| formula | symmetry | case | method | result |
|---|---|---|---|---|
| Ca6 Cu1 Sb2 | P6̄2m, No. 189 | Sb-121 Moessbauer spectrometry | r2SCAN+rVV10 | isomer shift against InSb (Sb) 1.46 mm/s |
| Ba3 Zn8 | Immm, No. 71 | - | DFT-r2SCAN | mean Bader charge (Ba) 1.18 e; mean Bader charge (Zn) -0.44 e |
| PuP4O12 | P-1 | - | DFT-r2SCAN | sizes of spin moments (with spin-orbit coupling, Pu) 3.45 μB; net spin moment (with spin-orbit coupling) 3.85 μB per formula unit |
| Al2 Co1 Ir1 | P4/mmm, No. 123 | - | DFT-r2SCAN | nearest neighbours (Co–Al) 2.48 Å; nearest neighbours (Ir–Al) 2.58 Å |